Calculated properties

Cu2Pd6Ge(10-10) surface (#189) (film 6.3 angstroms in thickness) was studied in r²SCAN+D3(BJ)+SOC (remark: doubtful: it includes the strain energy of another functional's geometry), where its γ_surf equals 1.99 J m⁻².
Within r²SCAN+SOC, the (010) surface of Rh2CuAl8 (C2/m) (13.6 Å film) is found to have a γ_surf of 1.09 J m⁻².
The (100) surface of Ta3TiC4 (I4/mmm) (11.0 Å film) was studied in LDA (remark: doubtful: it includes the strain energy of another functional's geometry), where its γ_surf equals 2.20 J m⁻².
Within PBEsol, the (11-20) surface of Ba2MgSn6 (P-3m1) (13.9 Å film) is found to have a γ_surf of 0.60 J m⁻².
Within HISS+SOC, Ru2CaC2(100) surface (#139) (film 7.5 angstroms in thickness) (remark: doubtful: it includes the strain energy of another functional's geometry) is found to have a γ_surf of 1.30 J m⁻².
USbTe(100) surface (#129) (film 4.2 angstroms in thickness) was studied in MACE-MPA-0 (machine-learned potential), where its γ_surf equals 0.53 J m⁻².
NiCoFe3(110) surface (#99) (film 3.5 angstroms in thickness) was studied in SevenNet-0 (machine-learned potential), where its γ_surf equals 1.74 J m⁻².
Within PET-OMat-S (machine-learned potential), the (010) surface of La2ZnIrO6 (P21/c) (5.7 Å film) is found to have a γ_surf of 1.09 J m⁻².
Within PET-OMat-S (machine-learned potential), MnNb2Ta2(110) surface (#139) (film 8.9 angstroms in thickness) is found to have a γ_surf of 2.17 J m⁻².
Within PBEsol, AlGa2InP4(11-20) surface (#156) (film 5.9 angstroms in thickness) is found to have a γ_surf of 0.78 J m⁻².
The (100) surface of Y4ScSb5 (I4/m) (19.1 Å film) was studied in r2SCAN, where its γ_surf equals 0.81 J m⁻².
CaRbCO3F(11-20) surface (#187) (film 5.1 angstroms in thickness) was studied in r2SCAN, where its γ_surf equals 0.46 J m⁻².